- a free-standing (001) film of 10 cation layers cut from rutile (P42/mnm) TiO2, 2×2 cell, with 4 NH3 taken up on each face per 84 Å² cell: r2SCAN+rVV10 (remark: not checked against measurements) mean cation Bader charge in cation layer 1 (counted from the surface, mean of both faces) 2.25 e, mean cation Bader charge in cation layer 2 (counted from the surface, mean of both faces) 2.33 e, mean cation Bader charge in cation layer 3 (counted from the surface, mean of both faces) 2.34 e, mean cation Bader charge in cation layer 4 (counted from the surface, mean of both faces) 2.35 e, mean cation Bader charge in cation layer 5 (counted from the surface, mean of both faces) 2.35 e
- isolated slab with 4 metal-atom layers built from bulk ferroelectric Pca21 HfO₂ in the (101) orientation, polar axis along c, clean surfaces: r2SCAN+rVV10 (remark: not checked against measurements) mean cation Bader charge in cation layer 1 (counted from the polarization's positive face) 2.57 e, mean cation Bader charge in cation layer 2 (counted from the polarization's positive face) 2.64 e, mean cation Bader charge in cation layer 3 (counted from the polarization's positive face) 2.64 e, mean cation Bader charge in cation layer 4 (counted from the polarization's positive face) 2.58 e
- freestanding (001)-oriented nonpolar Pbcn ZrO₂ thin film with a thickness of 6 cation layers, 5.0 x 5.6 x 5.2 Å reference cell for hkl, uncovered surfaces: r2SCAN+rVV10 (remark: not checked against measurements; the Pbcn crystal isn't quite a minimum; the film left that phase as it relaxed, and what it became depends on the search) mean cation Bader charge in cation layer 1 (counted from the surface, mean of both faces) 2.58 e, mean cation Bader charge in cation layer 2 (counted from the surface, mean of both faces) 2.66 e, mean cation Bader charge in cation layer 3 (counted from the surface, mean of both faces) 2.67 e
- freestanding Hf₀.₅Zr₀.₅O₂ membrane with (112) faces and 8 cation layers, derived from the tetragonal P42/nmc polymorph, indices based on a 3.6 × 3.6 × 5.2 Å unit cell, alternating Hf/Zr layers, 3 NH substituted for O per 37 Å² on each side: r2SCAN+rVV10 (remark: not checked against measurements) mean cation Bader charge in cation layer 1 (counted from the surface, mean of both faces) 2.53 e, mean cation Bader charge in cation layer 2 (counted from the surface, mean of both faces) 2.60 e, mean cation Bader charge in cation layer 3 (counted from the surface, mean of both faces) 2.66 e, mean cation Bader charge in cation layer 4 (counted from the surface, mean of both faces) 2.68 e